First-principles data

compound; symmetry; case; method; remark; isotropic ¹³⁷Ba hyperfine coupling a [MHz]; anisotropic ¹³⁷Ba hyperfine parameter b (A∥ = a + 2b) [MHz]
monoclinic HfO2; P21/c; Ba on Hf's site next to a vacancy of O, charge -1, spin 1/2, on the O site with 3 Hf at a mean 2.08 Å, about C1 symmetry, nucleus: Ba with 8 O at 2.38 to 3.37 Å, part of the defect, 3.54 Å from the atom with the most spin; PBEsol on HSE06 geometries; the isotropic part lacks core polarization; 438; 44.7